Formula; Space group; System; Functional; Remark; Result
AlInGa2S4Se2; P1, #1; -; DD-RSH-CAM; -; calculated bandgap energy 2.2 eV
Cu10CoNi; I4/mmm, #139; in the Ir10CoNi lattice; GGA-PBEsol; -; magnetization M 0.2 μB/atom
Ti2Ta3; C2/m; -; SevenNet-0 (machine-learned potential); -; lowest zone-center optical phonon frequency (negative if imaginary) 54.46 cm^-1
TiRuPt; P63/mmc, #194; -; GGA-PBEsol; without LO-TO splitting; ω_max(Γ) 266 cm^-1
VMoNbS6; Cm; -2% biaxial strain in the (001) plane; LDA; -; "D(E) averaged from about 0.2 eV below to about 0.2 eV above EF 0.316 states/eV per atom; strain energy Es 11.45 meV per atom; mean biaxial stress (tension positive) -5.844 GPa"
SrRuZn; P-6m2, #187; -; HSEsol; doubtful: it relaxed to a cell whose proportions differ from the given one's by over 8%; "D(E) averaged from about 0.2 eV below to about 0.2 eV above EF 0.524 states/eV per atom; ⟨vF⟩ 5.249 10⁵ m/s"
Ti2FeIr2PdAl2; P-4m2, #115; ε_biax = -2% in the (001) plane; GGA-PBEsol; -; magnetization M 0.0 μB/atom
Hg6SSe5; P3m1; -; r²SCAN; -; lowest zone-center optical phonon frequency (negative if imaginary) 15.52 cm^-1
Bi2STeBr2; P3m1, #156; in the Bi2STeCl2 lattice; r2SCAN+D3(BJ); -; lowest zone-center optical phonon frequency (negative if imaginary) 25.69 cm^-1
4H-Ag; P63/mmc; +2% biaxial strain in the (0001) plane, other dimensions held; optB88-vdW; doubtful; strain energy Es 10.37 meV per atom
Ni5SiAs; P4/mmm; -; AM05; -; D(E) averaged from about 0.2 eV below to about 0.2 eV above EF 0.581 states/eV per atom
LuYO3; P2/m; -; GAM; -; ΔEf -3.0 eV atom⁻¹